DFT results

Within r²SCAN+rVV10, Hf3Te2 (I4/mmm) (+3% uniaxial strain along [100]) is found to have an electronic density of states near the Fermi level (within about 0.2 eV) of 0.427 states/eV per atom, a total energy per atom referenced to zero strain of 6.523 meV/atom and a uniaxial stress σ (positive in tension) of 3.005 GPa.
InAlS2 (I4/mcm, #140) was studied in DFT (r2SCAN), where its electronic density of states near the Fermi level (within about 0.2 eV) equals 0.036 states/eV per atom.
PdInNiSn2 (P3m1) was studied in rMS-RPBEl, where its electronic density of states near the Fermi level (within about 0.2 eV) equals 0.521 states/eV per atom.
Within WC, IrS2 (P42/mnm) is found to have an electronic density of states near the Fermi level (within about 0.2 eV) of 0.942 states/eV per atom.
TiIr (Cmmm, #65) (+1.5% biaxial strain in the (001) plane) was studied in DFT-LDA, where its electronic density of states near the Fermi level (within about 0.2 eV) equals 0.820 states/eV per atom and its mean carrier speed at the Fermi energy equals 3.485 10⁵ m/s.
Within rVV10, PtSe2 (R-3m, #166) (at 1 GPa) is found to have an electronic density of states near the Fermi level (within about 0.2 eV) of 0.112 states/eV per atom.
AuGeAs2 (C2/m, #12) was studied in DFT-LDA, where its electronic density of states near the Fermi level (within about 0.2 eV) equals 0.338 states/eV per atom and its mean carrier speed at the Fermi energy equals 8.837 10⁵ m/s.
Within DFT (r2SCAN), CrCu2Pd (P4/mmm, #123) is found to have an electronic density of states near the Fermi level (within about 0.2 eV) of 0.452 states/eV per atom, a mean carrier speed at the Fermi energy of 4.505 10⁵ m/s, a spin polarization around the Fermi energy of 62.24 % and a maximum site-projected spin moment of 3.630 μB.
LaOsSi3 (I4mm, #107) (-2% biaxial strain in the (001) plane) was studied in SCAN+rVV10, where its electronic density of states near the Fermi level (within about 0.2 eV) equals 0.348 states/eV per atom, its total energy per atom referenced to zero strain equals 10.84 meV/atom and its avg. in-plane stress (+ = tension) equals -4.965 GPa.
InSn2 (I4/mmm, #139) was studied in AM05 (remark: doubtful: it relaxed to a cell whose proportions differ from the given one's by over 8%), where its electronic density of states near the Fermi level (within about 0.2 eV) equals 0.478 states/eV per atom and its mean carrier speed at the Fermi energy equals 12.01 10⁵ m/s.
Ca2PtPd (P4/mmm) was studied in optB88-vdW (remark: doubtful: it relaxed to a cell whose proportions differ from the given one's by over 8%), where its electronic density of states near the Fermi level (within about 0.2 eV) equals 0.257 states/eV per atom and its mean carrier speed at the Fermi energy equals 5.597 10⁵ m/s.
Within MS0, Ca2LaAlN (P4/mmm) is found to have an electronic density of states near the Fermi level (within about 0.2 eV) of 0.683 states/eV per atom.
Within DFT (r2SCAN), Ti3MoSi2 (Fmm2, #42) (-1% uniaxial strain along [010]) is found to have an electronic density of states near the Fermi level (within about 0.2 eV) of 0.718 states/eV per atom, a total energy per atom referenced to zero strain of 1.374 meV/atom and a uniaxial stress σ (positive in tension) of -3.031 GPa.
Within DFT-LDA, Ta4CuAu2 (Cmmm, #65) (on the lattice of Ta4CuNi2) is found to have an electronic density of states near the Fermi level (within about 0.2 eV) of 0.641 states/eV per atom.
L12 Pt3Ag (+2% uniaxial strain along [110]) was studied in hybrid DFT (HSE06), where its electronic density of states near the Fermi level (within about 0.2 eV) equals 0.641 states/eV per atom, its mean carrier speed at the Fermi energy equals 5.444 10⁵ m/s, its total energy per atom referenced to zero strain equals 2.617 meV/atom and its uniaxial stress σ (positive in tension) equals 2.502 GPa.
Within DFT-LDA, Ga3AlAs3N (Pmm2) is found to have an electronic density of states near the Fermi level (within about 0.2 eV) of 0.039 states/eV per atom.
Within HISS, Sc4HfCu (P4/mmm, #123) is found to have an electronic density of states near the Fermi level (within about 0.2 eV) of 0.634 states/eV per atom.
Within DFT (r2SCAN), NiAuTe (P4/nmm, #129) is found to have an electronic density of states near the Fermi level (within about 0.2 eV) of 0.480 states/eV per atom, a direction-averaged Drude plasma frequency of 4.755 eV, a Drude ħω_p (ab-plane component) of 4.793 eV, a c-axis Drude plasma frequency of 4.676 eV, a (ρλ)_avg over directions of 13.35 10⁻¹⁶ Ω m² and a product of resistivity and electron mean free path in the ab plane of 13.04 10⁻¹⁶ Ω m².
NbZn6Sn (P4/mmm, #123) was studied in DFT (PBEsol), where its electronic density of states near the Fermi level (within about 0.2 eV) equals 0.390 states/eV per atom, its c11 equals 161.1 GPa, its c12 equals 69.12 GPa, its c13 equals 58.08 GPa, its c33 equals 127.3 GPa and its c44 equals -4.51 GPa.
Within DFT (r2SCAN), LaAu2B2C (I4/mmm, #139) is found to have an electronic density of states near the Fermi level (within about 0.2 eV) of 0.255 states/eV per atom.
Within hybrid DFT (HSE06), MgHf3N4 (Pm-3m, #221) is found to have an electronic density of states near the Fermi level (within about 0.2 eV) of 0.126 states/eV per atom.
Ta2HfSiC4 (P3m1, #156) was studied in DFT (r2SCAN), where its electronic density of states near the Fermi level (within about 0.2 eV) equals 0.329 states/eV per atom.
SrCaIr2Si2 (P4mm) was studied in DFT (r2SCAN), where its electronic density of states near the Fermi level (within about 0.2 eV) equals 0.482 states/eV per atom, its direction-averaged Drude plasma frequency equals 3.697 eV, its Drude ħω_p (ab-plane component) equals 3.341 eV, its c-axis Drude plasma frequency equals 4.323 eV, its (ρλ)_avg over directions equals 18.29 10⁻¹⁶ Ω m² and its product of resistivity and electron mean free path in the ab plane equals 21.74 10⁻¹⁶ Ω m².
LaCu2HgSi (I4mm) was studied in hybrid DFT (HSE06), where its electronic density of states near the Fermi level (within about 0.2 eV) equals 0.386 states/eV per atom.